Simulation summary

amorphous oxide with a metal composition of In:Ga:Zn = 1:3:6, O atom (bonded to 1 In, 2 Ga and 1 Zn; 3.11 Å from the defect) at an O vacancy (charge 0; the missing O was bonded to 2 Ga and 1 Zn; nearest metals Ga at 1.5 Å, Ga at 1.6 Å, Zn at 2.4 Å, Ga at 3.3 Å and Zn at 3.5 Å) by DFT-r2SCAN (remark: not checked against measurements; a learned potential made the glass; with the core hole its sign may differ) -> initial-state O 1s binding-energy shift (relative to its element's mean in the defect-free film) -0.32 eV, initial-state O 1s binding-energy shift (relative to the same atom without the defect) -0.13 eV
amorphous gallium-zinc oxide (1:1 Ga:Zn), O atom (bonded to 1 Ga and 3 Zn; 2.76 Å from the defect) at interstitial H (charge -1; as H on metal; nearest metals Zn at 1.7 Å, Zn at 1.7 Å, Zn at 2.8 Å, Zn at 3.1 Å and Ga at 3.2 Å) by DFT-r2SCAN (remark: not checked against measurements; a learned potential made the glass; usually not the lowest form at this charge; without the cell's charged background, about 0.2 eV higher per unit of positive charge; with the core hole its sign may differ) -> initial-state O 1s binding-energy shift (relative to its element's mean in the defect-free film) 0.26 eV, initial-state O 1s binding-energy shift (relative to the same atom without the defect) -0.46 eV
amorphous oxide with a metal composition of In:Ga:Zn = 2:3:1, O atom (bonded to 2 Ga and 1 Zn; 2.14 Å from the defect) at interstitial H (charge -1; as a hydroxyl; nearest metals Zn at 2.4 Å, Zn at 2.5 Å, In at 2.6 Å, Ga at 2.9 Å and Ga at 3.3 Å) by DFT-r2SCAN (remark: not checked against measurements; a learned potential made the glass; metals trap two of the electrons, and in HSE06 such forms are almost never as stable as charge +1; includes a lasting rearrangement of the glass; without the cell's charged background, about 0.2 eV higher per unit of positive charge; with the core hole its sign may differ) -> initial-state O 1s binding-energy shift (relative to its element's mean in the defect-free film) 0.56 eV, initial-state O 1s binding-energy shift (relative to the same atom without the defect) 0.02 eV
amorphous In-Ga-Zn oxide (In:Ga:Zn = 2:1:1), O atom (bonded to 1 In, 1 Ga and 1 Zn; 3.65 Å from the defect) at interstitial H (charge +1; as a hydroxyl; nearest metals Ga at 2.4 Å, Ga at 2.6 Å, Ga at 2.8 Å, In at 3.1 Å and Zn at 3.1 Å) by DFT-r2SCAN (remark: not checked against measurements; a learned potential made the glass; without the cell's charged background, about 0.2 eV higher per unit of positive charge; with the core hole its sign may differ) -> initial-state O 1s binding-energy shift (relative to its element's mean in the defect-free film) -0.08 eV, initial-state O 1s binding-energy shift (relative to the same atom without the defect) -0.04 eV
amorphous indium-gallium oxide (1:5 In:Ga), O atom (neighbours Ga at 1.89 Å (which has 5 O), Ga at 1.95 Å (6 O), Ga at 2.02 Å (5 O)), defect-free, melt-quenched sample 8 by DFT-r2SCAN (remark: not checked against measurements; a learned potential made the glass) -> initial-state O 1s binding-energy shift (relative to its element's mean in the defect-free film) -0.09 eV
amorphous indium-gallium oxide (2:1 In:Ga), O atom (bonded to 3 In and 1 Ga; 2.48 Å from the defect) at interstitial H (charge +1; as a hydroxyl; nearest metals In at 2.6 Å, In at 2.6 Å, In at 2.8 Å, Ga at 2.8 Å and Ga at 3.0 Å) by DFT-r2SCAN (remark: not checked against measurements; a learned potential made the glass; without the cell's charged background, about 0.2 eV higher per unit of positive charge; with the core hole its sign may differ) -> initial-state O 1s binding-energy shift (relative to its element's mean in the defect-free film) 0.17 eV, initial-state O 1s binding-energy shift (relative to the same atom without the defect) 0.10 eV
amorphous indium-gallium oxide (1:2 In:Ga), O atom (neighbours Ga at 1.95 Å (which has 5 O), Ga at 1.99 Å (5 O), In at 2.15 Å (5 O), In at 2.49 Å (5 O); 2.69 Å from the defect) at an O vacancy holding one H (charge +1; as H on metal; the missing O was bonded to 3 In and 1 Ga; nearest metals Ga at 1.9 Å, In at 2.1 Å, In at 2.3 Å, In at 2.7 Å and In at 3.6 Å) by DFT-r2SCAN (remark: not checked against measurements; a learned potential made the glass; without the cell's charged background, about 0.2 eV higher per unit of positive charge; with the core hole its sign may differ) -> initial-state O 1s binding-energy shift (relative to its element's mean in the defect-free film) 0.48 eV, initial-state O 1s binding-energy shift (relative to the same atom without the defect) 0.39 eV
a-InGaZnO4 model prepared by cooling at 270 K/ps, O atom (bonded to 3 In and 1 Ga; 2.77 Å from the defect) at an O vacancy with one H 3.6 Å away (charge -1; as H on metal; the missing O was bonded to 2 In and 1 Ga; the metals nearest to the vacant site are Zn at 1.5 Å, In at 1.9 Å, Zn at 2.1 Å, Zn at 2.6 Å and Ga at 3.0 Å) by DFT-r2SCAN (remark: not checked against measurements; a learned potential made the glass; metals trap two of the electrons, and in HSE06 such forms are almost never as stable as charge +1; includes a lasting rearrangement of the glass; without the cell's charged background, about 0.2 eV higher per unit of positive charge; with the core hole its sign may differ) -> initial-state O 1s binding-energy shift (relative to its element's mean in the defect-free film) 0.41 eV, initial-state O 1s binding-energy shift (relative to the same atom without the defect) 0.01 eV
amorphous indium-zinc oxide (5:1 In:Zn), O atom (bonded to 4 In; 2.70 Å from the defect) at interstitial H (charge -1; as H on metal; nearest metals In at 1.8 Å, In at 2.2 Å, In at 2.8 Å, In at 3.0 Å and In at 3.3 Å) by DFT-r2SCAN (remark: not checked against measurements; a learned potential made the glass; the structure isn't a minimum in HSE06; usually not the lowest form at this charge; without the cell's charged background, about 0.2 eV higher per unit of positive charge; with the core hole its sign may differ) -> initial-state O 1s binding-energy shift (relative to its element's mean in the defect-free film) -0.04 eV, initial-state O 1s binding-energy shift (relative to the same atom without the defect) 0.02 eV
amorphous In-Ga-Zn oxide (In:Ga:Zn = 1:4:1), O atom (bonded to 1 In, 1 Ga and 1 Zn; 2.76 Å from the defect) at interstitial H (charge +1; as a hydroxyl; nearest metals Ga at 2.4 Å, Ga at 2.4 Å, Ga at 2.8 Å, Zn at 3.0 Å and Ga at 3.1 Å) by DFT-r2SCAN (remark: not checked against measurements; a learned potential made the glass; without the cell's charged background, about 0.2 eV higher per unit of positive charge; with the core hole its sign may differ) -> initial-state O 1s binding-energy shift (relative to its element's mean in the defect-free film) -0.25 eV, initial-state O 1s binding-energy shift (relative to the same atom without the defect) 0.07 eV
amorphous Ga-Zn oxide (Ga:Zn = 1:2), O atom (bonded to 4 Zn; 2.97 Å from the defect) at interstitial H (charge -1; as H on metal; nearest metals Zn at 1.6 Å, Zn at 1.7 Å, Ga at 2.7 Å, Zn at 3.0 Å and Ga at 3.5 Å) by DFT-r2SCAN (remark: not checked against measurements; a learned potential made the glass; usually not the lowest form at this charge; includes a lasting rearrangement of the glass; without the cell's charged background, about 0.2 eV higher per unit of positive charge; with the core hole its sign may differ) -> initial-state O 1s binding-energy shift (relative to its element's mean in the defect-free film) -0.07 eV, initial-state O 1s binding-energy shift (relative to the same atom without the defect) 0.16 eV
amorphous In-Zn oxide (In:Zn = 1:2), O atom (neighbours Zn at 1.89 Å (which has 4 O), Zn at 1.92 Å (4 O), Zn at 2.04 Å (3 O), Zn at 2.10 Å (4 O); 2.46 Å from the defect) at an O vacancy holding one H (charge -1; as H on metal; the missing O was bonded to 4 Zn; nearest metals Zn at 1.6 Å, Zn at 1.6 Å, Zn at 1.8 Å, Zn at 2.1 Å and Zn at 3.3 Å) by DFT-r2SCAN (remark: not checked against measurements; a learned potential made the glass; it may ionize in a larger cell; metals trap two of the electrons, and in HSE06 such forms are almost never as stable as charge +1; without the cell's charged background, about 0.2 eV higher per unit of positive charge; with the core hole its sign may differ) -> initial-state O 1s binding-energy shift (relative to its element's mean in the defect-free film) -0.15 eV, initial-state O 1s binding-energy shift (relative to the same atom without the defect) -0.74 eV
amorphous oxide with a metal composition of In:Ga:Zn = 1:2:1, O atom (bonded to 1 In, 1 Ga and 1 Zn; 2.12 Å from the defect) at interstitial H (charge -1; as a hydroxyl; nearest metals Ga at 2.4 Å, Ga at 2.4 Å, In at 2.8 Å, Ga at 2.9 Å and Ga at 3.0 Å) by DFT-r2SCAN (remark: not checked against measurements; a learned potential made the glass; it may ionize in a larger cell; metals trap two of the electrons, and in HSE06 such forms are almost never as stable as charge +1; includes a lasting rearrangement of the glass; without the cell's charged background, about 0.2 eV higher per unit of positive charge; with the core hole its sign may differ) -> initial-state O 1s binding-energy shift (relative to its element's mean in the defect-free film) -0.31 eV, initial-state O 1s binding-energy shift (relative to the same atom without the defect) 0.21 eV
amorphous oxide with a metal composition of In:Ga:Zn = 5:1:6, O atom (bonded to 1 In and 2 Zn; 2.84 Å from the defect) at an O vacancy with one H 2.7 Å away (charge -1; as H on metal; the missing O was bonded to 1 In and 3 Zn; the metals nearest to the vacant site are Zn at 1.6 Å, Zn at 1.8 Å, In at 2.0 Å, Zn at 2.2 Å and Zn at 3.1 Å) by DFT-r2SCAN (remark: not checked against measurements; a learned potential made the glass; it may ionize in a larger cell; metals trap two of the electrons, and in HSE06 such forms are almost never as stable as charge +1; without the cell's charged background, about 0.2 eV higher per unit of positive charge; with the core hole its sign may differ) -> initial-state O 1s binding-energy shift (relative to its element's mean in the defect-free film) -0.06 eV, initial-state O 1s binding-energy shift (relative to the same atom without the defect) -0.12 eV
amorphous indium-zinc oxide (2:1 In:Zn), O atom (bonded to 3 In; 2.98 Å from the defect) at an O vacancy (charge +2; the missing O was bonded to 3 In; nearest metals In at 2.3 Å, In at 2.3 Å, In at 2.4 Å, Zn at 3.1 Å and In at 3.6 Å) by DFT-r2SCAN (remark: not checked against measurements; a learned potential made the glass; without the cell's charged background, about 0.2 eV higher per unit of positive charge; with the core hole its sign may differ) -> initial-state O 1s binding-energy shift (relative to its element's mean in the defect-free film) -0.10 eV, initial-state O 1s binding-energy shift (relative to the same atom without the defect) 0.54 eV
amorphous indium-zinc oxide (1:1 In:Zn), O atom (bonded to 2 In and 2 Zn; 3.41 Å from the defect) at interstitial H (charge -1; as a hydroxyl; nearest metals In at 2.5 Å, In at 2.5 Å, In at 2.7 Å, Zn at 2.8 Å and In at 2.9 Å) by DFT-r2SCAN (remark: not checked against measurements; a learned potential made the glass; it may ionize in a larger cell; metals trap two of the electrons, and in HSE06 such forms are almost never as stable as charge +1; without the cell's charged background, about 0.2 eV higher per unit of positive charge; with the core hole its sign may differ) -> initial-state O 1s binding-energy shift (relative to its element's mean in the defect-free film) 0.04 eV, initial-state O 1s binding-energy shift (relative to the same atom without the defect) 0.19 eV
amorphous oxide with a metal composition of In:Ga:Zn = 3:2:1, O atom (bonded to 1 In and 2 Ga; to 2 In and 2 Ga without the defect; 3.22 Å from the defect) at interstitial H (charge -1; as a hydroxyl; nearest metals Ga at 2.4 Å, In at 2.8 Å, In at 3.0 Å, In at 3.2 Å and Ga at 3.2 Å) by DFT-r2SCAN (remark: not checked against measurements; a learned potential made the glass; it may ionize in a larger cell; metals trap two of the electrons, and in HSE06 such forms are almost never as stable as charge +1; includes a lasting rearrangement of the glass; without the cell's charged background, about 0.2 eV higher per unit of positive charge; with the core hole its sign may differ) -> initial-state O 1s binding-energy shift (relative to its element's mean in the defect-free film) 0.22 eV, initial-state O 1s binding-energy shift (relative to the same atom without the defect) -0.48 eV